DFT results

Q: What does r²SCAN give for YScBi₂O₈ (P2)?
A: The maximum zone-centre vibrational frequency of the computational cell is 663.6 cm⁻¹ and the alloy formation enthalpy from the P2/c parent compounds YBiO₄ and ScBiO₄ is 25.10 meV atom⁻¹.

Task: estimate the r2SCAN+D3(BJ) result for InAl2As3 (Pmn21).
Answer: me* 0.15 m0

Q: What does LDA give for Ca₄TeO₃ (Pm3̄m)?
A: The theoretical band-gap energy is 2.11 eV.

Task: estimate the DD-r2SCANH result for zinc-blende BeS (F-43m).
Answer: theoretical band-gap energy 4.77 eV
Measurements on BeS (F-43m) find a band gap of 5.5 eV.

Task: estimate the rev-vdW-DF2 result for TiNbC (R3̄m).
Answer: formation enthalpy -0.61 eV per atom

Q: What does r²SCAN give for Pb₂Zn₃S₂Se₃ (R3m) (using the Hg₂Zn₃S₂Se₃ cell parameters) (remark: without LO-TO splitting)?
A: The ω_max(Γ) is 343 cm⁻¹.

Q: What does r²SCAN give for Sn3Si5GeC3 (Cm)?
A: The shortest center-to-vertex distance in the C coordination polyhedron is 1.894 Å and the maximum first-shell bond length around carbon is 2.251 Å.

Task: estimate the r²SCAN result for Cd₂HgS₂Te (Imm2) ((010)-plane biaxial strain: +3%, cell clamped out of plane).
Answer: theoretical min. direct gap 0.400 eV